DFT results

When the Sc$_6$YLa$_{17}$O$_{36}$ (-111) surface [P1] is calculated with r²SCAN (remark: may be polar), the surface energy per unit area is 1.14 J/m^2.
When the Cd$_4$Au$_2$Ac (100) surface [I4/mmm] is calculated with r²SCAN, the surface energy per unit area is 0.66 J/m^2.
When the Ba$_7$Sr$_8$TaO$_{32}$ (11-1) surface [P1] is calculated with r²SCAN (remark: may be polar), the surface energy per unit area is 0.38 J/m^2.
When the (103) surface of Sm4Cu5P7 [I-42m] is calculated with r²SCAN (remark: perhaps lowered by a distortion), the surface energy per unit area is 1.01 J/m^2.
We ran r²SCAN on the Pt$_3$Fe$_5$ (111) surface [Cmmm] and found that its surface energy per unit area is 2.08 J/m^2.
We ran r2SCAN+rVV10 on the PbPdCa (101) surface [Pnma] and found that its surface energy per unit area is 0.87 J/m^2.
We ran GGA-PBEsol on the (10-12) surface of Sc5Si3 [P63/mcm] and found that its surface energy per unit area is 1.51 J/m^2.
We ran r²SCAN on the NbZr$_4$Te$_4$ (310) surface [I4/m] and found that its surface energy per unit area is 0.59 J/m^2.
When the (0001) surface of Sc5C [R-3m] is calculated with r2SCAN+rVV10, the surface energy per unit area is 1.25 J/m^2.
When the Ga$_2$InAs$_3$ (021) surface [Cc] is calculated with r2SCAN+rVV10, the surface energy per unit area is 0.94 J/m^2.
We ran r²SCAN on the (151) face of Sn6CuNd2 [Cmmm] and found that its surface energy per unit area is 0.81 J/m^2.
When the Zr$_3$N$_4$ (201) surface [Pnma] is calculated with r²SCAN (remark: may be polar), the surface energy per unit area is 1.92 J/m^2.